First-principles data

| Crystal | System | Theory | Remark | Ground-state QTAIM charge of Ga [e] | net Bader charge of the core-ionized gallium atom, core-hole charge included [e] |
|---|---|---|---|---|---|
| amorphous InGaZnO$_4$ with 6.9 OH groups/nm² | surface Ga atom (bonded to 3 O, and to O of the adsorbate; 0.9 Å below the adsorbate-free surface's top heavy atom) beside the adsorbed product of the step O-H* + O-AlMe(OiPr)* → (O)2Al(OiPr)* + CH4 (earlier: AlMe2(OiPr) monomer binds at O-H and loses Me as CH4), surface coverage 0.86 nm⁻² | r2SCAN on r2SCAN+rVV10 geometries | one small patch, and a learned potential made the glass; the surface is metastable, as it has a lower form; the product may have lower forms | 1.88 | 2.27 |